First-principles data

When Pb2La4O (I4/mmm) (-2.4% uniaxial strain along [100]) is calculated with PET-OMat-S (machine-learned potential), the energy relative to the unstrained cell is 3.761 meV/atom and the uniaxial stress, positive in tension is -1.657 GPa. When Cu4Fe3 (R3) (+4.5% biaxial strain in the (10-10) plane) is calculated with PBEsol (remark: doubtful), the energy relative to the unstrained cell is 38.72 meV/atom. When rock-salt GaN (Fm-3m) (-1.5% biaxial strain in the (110) plane) is calculated with GFN1-xTB (tight binding), the energy relative to the unstrained cell is 3.615 meV/atom and the mean in-plane stress, positive in tension is -3.601 GPa. When In4Ga3AlAs8 (P-4m2) (-1.5% uniaxial strain along [110]) is calculated with MACE-MPA-0 (machine-learned potential), the energy relative to the unstrained cell is 0.670 meV/atom and the uniaxial stress, positive in tension is -0.519 GPa. When In5As3S3 (Pmm2) (+3.6% biaxial strain in the (010) plane, other dimensions held) is calculated with PBEsol, the energy relative to the unstrained cell is 17.01 meV/atom and the mean in-plane stress, positive in tension is 2.682 GPa. When WO3 (P4/nmm) (+1.5% shear strain between [001] and [100]) is calculated with PBEsol, the energy relative to the unstrained cell is 0.583 meV/atom and the shear stress is 0.899 GPa. We ran MACE-MPA-0 (machine-learned potential) on Ni7Nb2 (C2/m) (+4.5% shear strain between [100] and [010]) and found that its energy relative to the unstrained cell is 7.733 meV/atom and its shear stress is 4.443 GPa. When MoLaN3 (P21/m) (+2% biaxial strain in the (001) plane) is calculated with GAM, the energy relative to the unstrained cell is 6.815 meV/atom and the mean in-plane stress, positive in tension is 3.391 GPa.